Ni₂Cu₃Al in Pm by PBE -> shortest distance from Ni to its first shell of neighbours 2.451 Å, longest distance from Ni to its first shell of neighbours 2.626 Å
ordered Hf₀.₅Zr₀.₅NiSi₂ in Pm by LDA -> shortest distance from Ni to its first shell of neighbours 2.329 Å, longest distance from Ni to its first shell of neighbours 2.595 Å
PtNi₃Si₄ in Pm by PBEsol -> shortest distance from Ni to its first shell of neighbours 2.224 Å, longest distance from Ni to its first shell of neighbours 2.820 Å
CoNiSi₂ in P2₁ by PBEsol -> shortest distance from Ni to its first shell of neighbours 2.336 Å, longest distance from Ni to its first shell of neighbours 2.736 Å